Computed values

- Ba2Al3 (P-1), neutral Al vacancy (site 2 of 2), 30-atom cell, Ba-rich: hybrid DFT (HSE06) (remark: doubtful: it includes the strain energy of another functional's geometry) defect formation energy 0.3 eV
- PdRh₂Ti₃ (P4/mmm, no. 123): DFT (PBEsol) lowest optical phonon at the zone centre (negative if imaginary) 76.10 cm⁻¹